DFT results

## Ga4Al3InAs6P2 [Cm]
GGA-PBEsol results
atomic volume: 23 Å³ per atom

## orthorhombic MoTaAsP [#44], +1.5% uniaxial deformation along [100]
r²SCAN results
atomic volume: 16 Å³ per atom

## CrNbN2 [Cm]
GGA-PBEsol results
atomic volume: 10 Å³ per atom

## cubic AlFeRuTa [#216]
GGA-PBEsol results
atomic volume: 14 Å³ per atom

## SrBi3Fe3TiO12 [R3]
r²SCAN results
atomic volume: 12 Å³ per atom

## tetragonal CS$_{2}$ [#136], pressure: 2 GPa
r2SCAN+D3(BJ) results
atomic volume: 22 Å³ per atom

## orthorhombic SrS$_{3}$ [#41], (001) in-plane biaxial strain of +1.2%
r²SCAN results
atomic volume: 26 Å³ per atom

## Ti3Nb4N7 [R-3m], at 6 GPa
r²SCAN results
atomic volume: 10 Å³ per atom

## tetragonal AuAgPt$_{6}$ [#123], (001) in-plane biaxial strain of -3%
EAM (force field) results
atomic volume: 15 Å³ per atom

## Ta5Os [Cmmm]
GGA-PBEsol results
atomic volume: 17 Å³ per atom

## monoclinic Mo$_{3}$HfN$_{4}$ [#12]
PET-OMAD-S (machine-learned potential) results
atomic volume: 10 Å³ per atom

## WIr2Co [Amm2]
HSE results
remark: doubtful
atomic volume: 14 Å³ per atom